With r2SCAN+rVV10 with HSE06 band edges, we obtain for the 1L BiOCl/NiSi₂ (111) interface (remark: this method failed a lab check: a barrier's change between two contacts, against spectra) a φBn of -0.209 eV.
With DFT (r2SCAN), we obtain for GeVO₂ (#12) a Weiss constant θ of -57 K.
With r2SCAN+rVV10 with HSE06 band edges, we obtain for a Rh self-interstitial (Rhᵢ) in RhSF (#156) (growth conditions most conducive to defect formation) an energy of formation for net charge +2 with the electron chemical potential at the VBM of 0.08 eV.
Calculations on HgAgLi₃ (#15) with DFT (r2SCAN) yield an electric field gradient Vzz at Hg of 6.89 ×10²¹ V/m², an asymmetry parameter η of the Hg EFG tensor of 0.14, a Hg quadrupolar coupling magnitude of 64.4 MHz and a position of the highest-frequency peak in the mercury NQR spectrum of 32.3 MHz.